Task: estimate the transition-state theory on HSE06-D3(BJ)//r²SCAN+rVV10 result for the etch step (*O)2SiF2 + HF(g) → (*O)SiF3 + *OH (HF breaking the Si-O back bond, with a neighbouring group of the surface as the proton's relay; once the site has reacted with 1 HF) on (101) face of α-cristobalite SiO₂ carrying 4.9 NH₂ per nm² (1.63 nm² cell) (remark: r2SCAN+rVV10 missed its lab check on barriers; the surface is metastable, as it has a lower form).
Answer: log10 of the reaction rate per free site in s⁻¹ from the gas phase at 1 Torr and 25 °C -1.4, log10 of the reaction rate per free site in s⁻¹ from the gas phase at 1 Torr and 250 °C -0.1, log10 of the reaction rate per free site in s⁻¹ from the gas phase at 1 Torr and 600 °C 0.7, log₁₀[k(25 °C)/s⁻¹] for reaction from the adsorbed complex -0.9, log₁₀[k(250 °C)/s⁻¹] for reaction from the adsorbed complex 4.4 and log₁₀[k(600 °C)/s⁻¹] for reaction from the adsorbed complex 7.3

Task: estimate the transition-state theory on r²SCAN+rVV10 result for the etch step (*Ge)2(*GeH)GeH + N2O(g) → (*Ge)2GeH-O-*GeH + N2(g) (N2O inserting O into the Ge-Ge dimer bond) on (2×1) Ge(100) with one hydrogen atom chemisorbed on each atom of the surface dimers (1.28 nm² cell) (remark: this method missed its lab check on barriers; a lower path may exist).
Answer: log10 of the reaction rate per free site in s⁻¹ from the gas phase at 1 Torr and 25 °C -22.4, log10 of the reaction rate per free site in s⁻¹ from the gas phase at 1 Torr and 250 °C -11.6, log10 of the reaction rate per free site in s⁻¹ from the gas phase at 1 Torr and 600 °C -5.6, log₁₀[k(25 °C)/s⁻¹] for reaction from the adsorbed complex -15.4 and log₁₀[k(250 °C)/s⁻¹] for reaction from the adsorbed complex -3.7

Q: What does transition-state theory on HSE06-D3(BJ)//r²SCAN+rVV10 with a CCSD(T) cluster correction give for the reaction N-SiH2(NHtBu)* + H → N-SiH(NHtBu)* + H2 (hydrogen abstraction by a radical; following N-H* + SiH2(NHtBu)2 → N-SiH2(NHtBu)* + tBuNH2; the grafted Si is bonded to one NH of the surface) on β-Si₃N₄(0001) terminated with 6.0 NH₂ and 6.0 NH groups per nm² (1.50 nm² cell) (remark: not checked against measurements)?
A: The log10 of the reaction rate per free site (s⁻¹) from the gas phase at 1 Torr and 100 °C is 5.1, the log10 of the reaction rate per free site (s⁻¹) from the gas phase at 1 Torr and 200 °C is 5.2, the log10 of the reaction rate per free site (s⁻¹) from the gas phase at 1 Torr and 300 °C is 5.3 and the log10 of the reaction rate per free site (s⁻¹) from the gas phase at 1 Torr and 400 °C is 5.3.

Q: What does transition-state theory on rev-vdW-DF2//r²SCAN+rVV10 give for the reaction GeH3SiH3(g) + H* → GeH3* + SiH4(g) (exchange with a surface group; the molecule's Ge atom gives one of its own H atoms to the leaving group, and takes the surface's) at a surface Si atom on H-covered Si(111) (1.15 nm² cell) (remark: not checked against measurements)?
A: The log10 of the reaction rate per free site (s⁻¹) from the gas phase at 1 Torr and 400 °C is -5.8, the log10 of the reaction rate per free site (s⁻¹) from the gas phase at 1 Torr and 600 °C is -3.7, the log10 of the reaction rate per free site (s⁻¹) from the gas phase at 1 Torr and 800 °C is -2.4, the log10 of the reaction rate per free site (s⁻¹) from the gas phase at 1 Torr and 1000 °C is -1.4, the log10(kf/s⁻¹) at 400 °C starting from the adsorbed pre-reaction complex is 3.0 and the log10(kf/s⁻¹) at 600 °C starting from the adsorbed pre-reaction complex is 5.3.